Computed values

* barium magnesium oxide BaMg2O3 in #71, (011) surface, terminated by a half-occupied layer of Ba, with O beneath, from the bulk band edges: DFT-HSE06 valence band maximum below the vacuum level 4.14 eV
* copper iron tin sulfide (Cu2FeSnS4) in #121, (101) surface, terminated by a half-occupied layer of Sn, with S beneath, from the bulk band edges: DFT-HSE06 valence band maximum below the vacuum level 6.04 eV